- Nb5Mo4Pd (P4/mmm), wavelength: 633, thickness: 10: r²SCAN, for the best-conducting or the mean polarisation lowest plasmon excitation energy (polarization-averaged or polarized along the best-conducting direction) 11.19 eV
- rhombohedral Ca2PtSiI (#160), wavelength: 633, thickness: 10: r²SCAN, for the best-conducting or the mean polarisation lowest plasmon excitation energy (polarization-averaged or polarized along the best-conducting direction) 14.64 eV